DFT results

formula  symmetry  system  functional  remark  hole capture cross section by direct multiphonon emission at 300 K for the defect in charge state +1 [cm²]  hole capture cross section by direct multiphonon emission at 150 K for the defect in charge state +1 [cm²]  hole capture cross section by direct multiphonon emission at 450 K for the defect in charge state +1 [cm²]  nonradiative hole capture coefficient at 300 K, direct multiphonon emission, for a centre initially in charge state +1 [cm³/s]  local Arrhenius activation energy of the cross-section for capturing a hole at charge +1, near 300 K [eV]
monoclinic HfO2  P21/c  interstitial H next to interstitial N, net spin 0 μB at charge +2 and 1 μB at charge +1, in a metastable form at charge +2  HSE06 + one-dimensional multiphonon theory  one charge is never the lowest (negative U); one vibration describes it poorly; the host also self-traps holes; such values missed their lab check badly, and real capture can be far faster  2.2e-18  2e-19  6.6e-18  1.4e-11  0.08